Simulation summary

- (100) silicon with a 2×1 dimer reconstruction and every dimer atom singly H-terminated, etch step H2O2(g) → H2O (near the surface, with no covalent bond to it) + O (on the site's neighbour Si and a further Si), with the surface's Si-Si and P-Si parted (the first reaction of H2O2 near the Si-Si back bond of (*Si)2(*SiH)SiH; doped with P; P in place of a subsurface Si, two bonds from the site), 1.18 nm² cell: r²SCAN+rVV10 (remark: for very heavy doping, and the dopant's effect is uncertain by about 0.1 eV) dipole change Δμ per cell along the outward surface normal (adsorbed-product state minus starting surface) -0.36 e Å
- hydrogen-passivated Si₀.₅Ge₀.₅(100)-2×1 surface with a single H bonded to every dimer atom, etch step (*Si)GeF3 + HF(g) + H2O(g) → *SiH + GeF4(g) + H2O(g) (HF breaking the last Ge-Si back bond, with H2O as the proton's relay; once the site has reacted with 2 HF), at the Ge that starts bonded to F at 1.73, F at 1.75, F at 1.75 and Si at 2.39 Å, whose 2.39 Å bond breaks, 1.22 nm² cell: r²SCAN+rVV10 (remark: may include the relief of strain in an etched pit; one random arrangement of the alloy) post-reaction outward dipole of the simulation cell minus that of the pre-reaction surface (any gas-phase product excluded) 0.39 e Å
- β-Si3N4(0001) with 6.0 NH2 and 6.0 NH per nm², reaction B-N-H* + BCl3 → B-N-BCl2* + HCl (next cycle's ligand exchange; following N-H* + BCl3 → N-BCl2* + HCl and then N-BCl2* + NH3 → N-BCl(NH2)* + HCl and then N-BCl(NH2)* + NH3 → N-B(NH2)2* + HCl; the grafted B is bonded to one NH of the surface), 1.50 nm² cell: r²SCAN+rVV10 difference in surface-normal dipole per cell, reacted surface without any gaseous product minus the step's starting surface (positive towards the vacuum) -0.51 e Å
- (100) germanium with a 2×1 dimer reconstruction and every dimer atom singly I-terminated, etch step (*Ge)2(*GeI)GeI + HCl(g) → (*Ge)2GeICl + *GeHI (HCl breaking the Ge-Ge dimer bond), 1.28 nm² cell: r²SCAN+rVV10 change in outward dipole moment per cell from the initial surface to the transition state -0.08 e Å, Hirshfeld charge on the reacting Cl atom at the transition state -0.21 e, Hirshfeld charge on the reacting H atom at the transition state -0.04 e, dipole change Δμ per cell along the outward surface normal (adsorbed-product state minus starting surface) -0.03 e Å
- pristine α-Al₂O₃(1-102), etch step *Al + *OH + HCl(g) → *Al-Cl + H2O(g) (HCl turning OH into H2O; once the site has reacted with 1 HCl), 1.22 nm² cell: r²SCAN+rVV10 (remark: the saddle covers only a later part of the step) change in outward dipole moment per cell from the initial surface to the transition state 0.02 e Å
- clean GaP(110) surface, reaction Te(C2H5)2(g) → TeC2H5* + C2H5* (dissociative adsorption; TeC2H5 goes to the Ga atom and C2H5 to the P atom) at two bonded surface atoms (bare Ga and bare P), 1.25 nm² cell: r²SCAN+rVV10 change in outward dipole moment per cell from the initial surface to the transition state 0.62 e Å, change in the outward cell dipole on forming the adsorbed products, relative to the surface before the step 0.19 e Å
- α-cristobalite SiO2(101) with 4.9 single silanols per nm², reaction O-AlMeCl* + N2O → O-AlCl(OMe)* + N2 (oxidant's insertion; following O-H* + AlMe2Cl → O-AlMeCl* + CH4; the grafted Al is bonded to one O and one OH of the surface), 1.63 nm² cell: r²SCAN+rVV10 difference in surface-normal dipole per cell, reacted surface without any gaseous product minus the step's starting surface (positive towards the vacuum) 0.12 e Å
- H-covered AlN(0001), neutral Sb atom on N's site, H on three top atoms in four, 1.00 nm² cell: r²SCAN+rVV10 (remark: includes a rearrangement of the surface) change in the cell's outward dipole (with Sb in the second atomic layer, from the slab with Sb in the sixth atomic layer) 0.23 e Å, change in the cell's outward dipole (with Sb in the fourth atomic layer, from the slab with Sb in the sixth atomic layer) -0.03 e Å